First-principles data

Q: What does r2SCAN give for the lithium–silicon complex (Li_Ga–Si_Ga) in wurtzite gallium nitride (charge 0, Cs symmetry, local vibrational mode: the 2nd highest of 11, mostly of atoms other than the defect's Si and Li) (remark: may lie within the host's longitudinal optical band)?
A: The highest single-atom kinetic energy fraction of the mode among 3 N neighbors at 1.79 Å from the defect Si atom is 0.30, the mode kinetic energy fraction on N at 1.79 Å from the defect Si atom (2nd highest value among 3 such neighbors) is 0.25, the kinetic energy distribution (KED) fraction for the 3rd most contributing of 3 N atoms located 1.79 Å from the defect Si is 0.10, the mode kinetic energy fraction on the defect Si is 0.08, the KE(N)/KE(mode) for N at 1.97 Å from defect Li (higher ratio of 2 such atoms) is 0.05 and the KE(N)/KE(mode) for N at 1.97 Å from defect Li (lower ratio of 2 such atoms) is 0.04.

Task: estimate the r2SCAN result for the beryllium–magnesium complex (Be_In–Mg_In) in zincblende indium phosphide in F-43m, No. 216 (charge 0, Cs symmetry, local vibrational mode: the 11th highest of 11 found about its light atoms, in a phonon gap) (remark: the defect has a further local mode, which wasn't calculated; further local modes may be missing).
Answer: mode kinetic energy fraction on the defect Mg 0.23, fraction of the mode's kinetic energy on a P atom 2.47 Å from the defect's Mg atom (larger fraction of 2 such atoms) 0.13, kinetic energy fraction of the mode localized on the smaller contributor of the 2 P neighbors at 2.47 Å from the defect Mg 0.12, largest single-atom fractional contribution to the kinetic energy of the mode among 3 nearby indium atoms 0.08, fraction of the mode's kinetic energy on a nearby In atom (2nd largest contribution among 3 such atoms) 0.08 and squared amplitude of the normalized mass-weighted eigenvector on a nearby In atom (3rd largest value among 3 such atoms) 0.07

Q: What does r2SCAN give for the silver–aluminum complex (Ag_Zn–Al_Zn) in B4 zinc oxide (charge 0, C1 symmetry, local vibrational mode: the 2nd highest of 8)?
A: The mode kinetic energy fraction on the defect Al is 0.37, the KE(O)/KE(mode) for O at 1.79 Å from defect Al (higher ratio of 2 such atoms) is 0.30, the KE(O)/KE(mode) for O at 1.79 Å from defect Al (lower ratio of 2 such atoms) is 0.25 and the angle of the mode eigenvector to the crystallographic c axis at the defect's aluminum atom is 90 deg.

Q: What does r2SCAN give for K on Sn's site next to interstitial H in α-SnO in P4/nmm (charge 0, C1 but nearly Cs symmetry, local vibrational mode: the 3rd highest of 3, a bend or wag of H across its bond to O) (remark: the structure may be metastable in r2SCAN)?
A: The mode kinetic energy fraction on the defect H is 0.95, the fraction of the mode's kinetic energy on one O atom 0.98 Å from the defect H atom is 0.03 and the angle of the mode eigenvector to the crystallographic c axis at the defect's hydrogen atom is 49 deg.